rev-vdW-DF2 run on (0001) face of beta-Si3N4 carrying 6.0 NH2 sites and 6.0 NH sites per nm², band of the rock of NH2 bonded to Si (2 modes per cell) at the reacting site before the step N-H* + SiMe3Cl → N-SiMe2Cl* + CH4, simulation cell of 1.5 nm² (remark: such values missed their lab check in r2SCAN+rVV10; less sure, as it couples to atoms that were held) finished: intensity-weighted band center in the harmonic approximation = 860 cm^-1